Simulation summary

[r2SCAN+rVV10 shifted to the HSE06 gap] CsKEu2I6 in Amm2: RI at 589 nm (along a) = 1.82, refractive index n along [010] at λ = 589 nm = 1.81, refractive index n in the crystallographic c direction at λ = 589 nm = 1.81
[DFT-r2SCAN] Y2PtAu3Al4 in #115: volume per atom = 19 Å^3/atom
[DFT-r2SCAN] AgAl(SeO4)2 in #147: pressure coefficient of the band gap dE_g/dP = -12.8 meV/GPa, calculated volume deformation potential of the band gap aV = 0.46 eV, calculated dE_g^dir/d ln V = -0.14 eV, bulk modulus −V(∂P/∂V) = 36.1 GPa
[DFT-r2SCAN] MnFe3Co4 in #123: bulk modulus = 203 GPa